h-BN (P63/mmc), C on B's site next to Mg on B's site, at the measured lattice, charge +1, C1 symmetry by r2SCAN -> bond length C-N (the shortest at the defect) 1.306 Å, net spin moment 1 μB